{"formula": "palmierite-type Ba3P2O8(0001) covered by AuCu3-type TmIn3(111)", "xc": "r2SCAN+rVV10 with HSE06 band edges", "remark": "this method failed a lab check: a barrier's change between two metals on one substrate; 4f levels left out", "n-SBH [eV]": 3.89, "p-SBH [eV]": 3.17}
{"formula": "h-YInO3(11-20) covered by hexagonal Hf(0001)", "xc": "r2SCAN+rVV10 with HSE06 band edges", "remark": "this method failed a lab check: a barrier's change between two metals on one substrate", "n-SBH [eV]": -0.06, "p-SBH [eV]": 3.63}
{"formula": "a-Si0.7Nb0.3O1.84N0.2/4H-SiC gate stack", "xc": "r2SCAN with hybrid band edges", "remark": "a learned potential made the glass; this method failed a lab check: barrier for electrons", "ΔE_c (Si0.7Nb0.3O1.84N0.2 relative to 4H-SiC) [eV]": 0.563}
{"formula": "P63mc MoN(11-20) on P3121 GeO2(10-10)", "xc": "r2SCAN+rVV10 with HSE06 band edges", "remark": "this method failed a lab check: a barrier's change between two metals on one substrate", "n-SBH [eV]": 0.89, "p-SBH [eV]": 4.54}
{"formula": "O_As at the Au(001)/GaAs(001) interface", "case": "impurity sheet density 1.56×10¹⁴ cm⁻²", "xc": "DFT (r2SCAN)", "remark": "an idealized interface; this method failed its lab check on Si and Ge", "n-type SBH [eV]": 0.35, "barrier height for hole injection from the contact [eV]": 0.61}
{"formula": "Ni2In on Ga2AsSb(001)", "xc": "r2SCAN with HSE06 band edges", "remark": "this method failed its lab check", "n-SBH [eV]": 0.22, "p-SBH [eV]": 0.19}
{"formula": "Pd(111) on Ca-ended CaZrO3(010) (orthorhombic perovskite structure)", "xc": "r2SCAN+rVV10 with HSE06 band edges", "n-SBH [eV]": 2.68}
{"formula": "YIr/Si(001) contact", "xc": "r2SCAN with HSE06 band edges", "remark": "this method failed its lab check", "n-SBH [eV]": 0.31, "p-SBH [eV]": 0.81}
{"formula": "WC/In2AsP(001) contact", "xc": "r2SCAN with HSE06 band edges", "remark": "this method failed a lab check: a barrier's change between two contacts on one III–V crystal; this method failed a lab check: a barrier's change between two nitrides or other such compounds on Si or Ge", "n-SBH [eV]": -0.10, "p-SBH [eV]": 0.85}
{"formula": "GdB2 on 4H-SiC(000-1)", "xc": "r2SCAN with HSE06 band edges", "remark": "this method failed its lab check; 4f levels left out", "n-SBH [eV]": 2.16, "p-SBH [eV]": 0.97}
{"formula": "YC2/AlGaSb2(001) contact", "xc": "r2SCAN with HSE06 band edges", "remark": "this method failed its lab check", "n-SBH [eV]": 0.42, "p-SBH [eV]": 0.42}
{"formula": "Rh(111) on a Ga2O3(010) (β-gallia type) substrate", "xc": "r2SCAN+rVV10 with HSE06 band edges", "n-SBH [eV]": 1.40}
{"formula": "Gd/InAlP2(001) contact", "xc": "r2SCAN with HSE06 band edges", "remark": "this method failed a lab check: a barrier's change between two contacts on one III–V crystal; this method failed a lab check: a barrier's change between two nitrides or other such compounds on Si or Ge; 4f levels left out", "n-SBH [eV]": 0.93, "p-SBH [eV]": 1.30}
{"formula": "VSn2/InGaP2(110) contact", "xc": "r2SCAN with HSE06 band edges", "remark": "this method failed its lab check", "n-SBH [eV]": 0.94, "p-SBH [eV]": 0.80}
{"formula": "a-Mg0.9Er0.1O1.05/Si gate stack", "xc": "r2SCAN with hybrid band edges", "remark": "a learned potential made the glass; this method failed its lab check; 4f levels left out", "ΔE_c (Mg0.9Er0.1O1.05 relative to Si) [eV]": 1.345, "ΔE_v (hole barrier) [eV]": 3.266}
{"formula": "CuAl/β-Ga2O3(100) contact", "xc": "r2SCAN with HSE06 band edges", "remark": "this method failed its lab check", "n-SBH [eV]": -0.01, "p-SBH [eV]": 4.20}